Simulation summary

CCSD(T)//ωB97X-D3(BJ) predicts that the reaction GeF(NH$_2$)(g) → GeF(g) + NH$_2$(g) (remark: not checked against measurements) has a bond cleavage energy at 0 K of 3.90 eV.
r²SCAN+SOC predicts that P1 Pt5 Zn1 [P4/mmm, no. 123] (r2SCAN structure) has a ballistic-limit conductance per cross-sectional area, current crossing the (001) plane of 0.410 ×10¹⁵ S/m², a ballistic-limit conductance per cross-sectional area, current crossing the (100) plane of 0.467 ×10¹⁵ S/m², a ballistic-limit conductance per cross-sectional area, current crossing the (110) plane of 0.474 ×10¹⁵ S/m², a ballistic-limit conductance per cross-sectional area, current crossing the (101) plane of 0.461 ×10¹⁵ S/m² and a ballistic-limit conductance per cross-sectional area, current crossing the (111) plane of 0.472 ×10¹⁵ S/m².
r²SCAN+rVV10 predicts that a free-standing ($\bar{1}$11) slab of monoclinic (P21/c) ZrO$_2$ with 5 cation layers (with 2 × (O replaced by NH) on each face per 44 Å² cell) (remark: not checked against measurements; sensitive to the arrangement of H; the k-mesh can miss a band edge) has an EA (bulk band edge, mean of both faces) of 1.91 eV.
transition-state theory on r²SCAN+rVV10 predicts that the reaction Si-O + HF → Si-F + H-O of one molecule with one Si-O bond in organosilicate glass (SiCOH) with two methyl groups to three Si (modelled as Si27C18O45H54) (at one 1.64 Å bond picked for a low transition state, with the attacked Si bonded to 3 O and 1 C, and the leaving O to 2 Si at an angle of 127° to the bond) (remark: not checked against measurements; the glass is a bond-switching model; no tunnelling or back reaction) has a common logarithm of the preexponential factor A in s⁻¹ (T = 25 °C, zero-point contribution included) of 13.1, a log₁₀ of the elementary-step rate constant in s⁻¹ once the molecule has reached the bond, at 400 °C of 4.7, a reaction rate per bond at 400 °C in equilibrium with a gas reservoir at 1 bar (log10 of the value in s⁻¹) of 1.0, a common logarithm of the preexponential factor A in s⁻¹ (T = 400 °C, zero-point contribution included) of 12.5, a log₁₀ of the elementary-step rate constant in s⁻¹ once the molecule has reached the bond, at 900 °C of 7.8 and a reaction rate per bond at 900 °C in equilibrium with a gas reservoir at 1 bar (log10 of the value in s⁻¹) of 2.9.
RPBE-D3//r²SCAN+rVV10 gives AlMe2Cl adsorbed on fluorinated rutile TiO2(110), with 5.2 terminal F and 5.2 bridging F per nm² (coverage 0.87 per nm², intact) (remark: not checked against measurements; its spin isn't that in which it was relaxed; the program warned about an electronic state; the gap nearly closes, so it's sensitive to the cell and method; depends on the slab's thickness; counts from the monomer, though the vapour can be largely dimers; the surface is metastable, as it has a lower form; at best metastable, as a reacted form is lower in r2SCAN+rVV10) an E$_{slab}$+ads − E$_{slab}$ − E$_{ads}$,free of -1.05 eV.
r²SCAN on HSE06 geometries predicts that the F-P pair (FO–PSi) in alpha-quartz SiO$_2$ [P3$_2$21, no. 154] (charge +1, spin 1/2, about C1 symmetry, nucleus: O with 2 Si at 1.61 to 1.62 Å, 3.32 Å from the atom with the most spin) (remark: this charge is never the stable one; in a test radical the isotropic part was over 25% off the all-electron value) has an isotropic hyperfine parameter a for ¹⁷O of -3.53 MHz and a ¹⁷O dipolar hyperfine coupling T (A∥ = a$_{iso}$ + 2T) of -1.19 MHz.
a collision-limit estimate on PBE0-D3(BJ) predicts that the gas-phase reaction P(OSiMe3)3 → P(OSiMe3)2 + OSiMe3 (remark: not checked against measurements) has a maximum possible log10 k∞ at 200 °C, k∞ in s⁻¹ of -27.2, a maximum possible log10 k∞ at 300 °C, k∞ in s⁻¹ of -18.8 and a maximum possible log10 k∞ at 400 °C, k∞ in s⁻¹ of -12.8.
LAK on r²SCAN geometries predicts that heavily sulfur-doped β-Ga$_2$O$_3$ (C2/m) with dopants occupying 2.78% of the oxygen sites (1.6×10²¹ atoms/cm³) (periodic array of neutral dopants, site beside 3 Ga (1 of them tetrahedral), at the undoped r2SCAN lattice, no spin-orbit coupling) (remark: not checked against measurements; the valence band edge is ill-defined) has a calculated average in-gap impurity band energy relative to the VBM of 0.29 eV, a calculated E$_{bottom}$(in-gap impurity band) − E$_V$ of 0.12 eV, a calculated in-gap impurity band maximum above the valence band edge of 0.43 eV, an electron occupancy of the impurity band in the bandgap of 100 %, an in-gap IB weight on S of 30 % and a projection of the in-gap impurity band onto the atoms adjacent to S of 6 %.
rev-vdW-DF2 predicts that Si-terminated ZrSi$_2$(021) with one Zr atom 1.1 Å below the surface replaced by Cl (axes c < a < b, Cl relaxes off the site) (remark: this method missed its lab check on pure metals; metastable, as the impurity lies over 1 eV lower away from the site) has a substitution energy of Cl for Zr (Cl referenced to gas-phase HCl minus ½ H$_2$, Zr to solid Zr) of 5.53 eV and a segregation energy relative to the equivalent site 4.6 Å below the surface (negative if this site is favored) of 0.32 eV.
r²SCAN-D4//ωB97X-D3(BJ) predicts that the reactant complex of the gas-phase addition WO2Cl2 + H2O → WO(OH)2Cl2 (singlet) (remark: not checked against measurements) has an enthalpy minus the summed enthalpies of the isolated reactants, all at 298 K of -40.1 kJ mol⁻¹.
rev-vdW-DF2 gives a stepped Ru(10$\bar{1}$5) slab with one Zn-for-Ru substitution in its topmost atomic plane a vertical offset of Zn above the highest atoms of the clean substrate of 0.15 angstrom, a deviation of the zinc atom from the regular lattice position of 0.16 angstrom, a Zn–Ru nearest-neighbour distance of 2.69 angstrom, a Bader effective charge of Zn of 0.17 e and a maximum atomic displacement d$_{max}$ in the host of 0.07 angstrom.
DLPNO-CCSD(T)/CBS//B3LYP-D4 plus ωB97M-V/SMD solvation with no outer waters and a literature proton hydration energy predicts that the ionization of aqueous CH$_4$S to CH$_3$S⁻ and H⁺ (ligand, in any protonation state: methanethiolate) (remark: the same calculation in ωB97M-V/SMD missed its lab check; the method's mean absolute error on like measurements is 3.2 log units) has a pK_a at 25 °C of 21.3.
CCSD(T)//ωB97X-D3(BJ) gives the ionizing electron–Sn(OAc) collision yielding neutral Sn, a rearranged OAc cation and 2 free electrons in the gas phase (remark: not checked against measurements; an atom's spin-orbit lowering may be too small) a thermochemical threshold at 0 K of 11.74 eV.
r²SCAN predicts that an O atom (neighbours Zn at 1.81 Å (which has 3 O), Zn at 1.98 Å (4 O), Zn at 2.01 Å (4 O); 3.54 Å from the defect) at interstitial H (charge -1; as H on metal; nearest metals Zn at 1.6 Å, Zn at 1.8 Å, Zn at 2.6 Å, Ga at 2.9 Å and Zn at 3.2 Å) in amorphous Ga-Zn mixed oxide with a molar Ga-to-Zn ratio of 1:5 (remark: such values missed their lab check; a learned potential made the glass; usually not the lowest form at this charge; the sign means little, as η is near 1) has a ¹⁷O quadrupole coupling constant (C_Q) of 3.22 MHz and an asymmetry parameter η of the electric field gradient tensor of 0.93.
r²SCAN+rVV10 predicts that polar orthorhombic (Pca21) ZrO2 with Ca on 6.25% of the cation sites and compensating vacancies on 3.12% of the O sites (stress-free, one quasi-random Zr30Ca2O62 cell) (remark: the polar phase is strongly distorted) has an ECN of Ca of 6.9, a mean bond distance of Ca to its bonded neighbours of 2.373 angstrom, an ECN of Zr of 6.6, a mean bond distance of Zr to its bonded neighbours of 2.143 angstrom, an ECN of O of 3.4 and a mean bond distance of O to its bonded neighbours of 2.150 angstrom.
r²SCAN+rVV10 predicts that vacancy-compensated Al-doped Pca2₁ Hf$_{0.5}$Zr$_{0.5}$O$_2$, Al on 6.25% of cation sites and vacancies on 1.56% of O sites (clamped to the polar phase's (111) plane at +2% biaxial strain, in its own lowest orientation, one quasi-random Hf15Zr15Al2O63 cell) has a volume per cation of 33.80 Å3 and a half the trace of the in-plane stress tensor (tensile positive) of 3.4 GPa.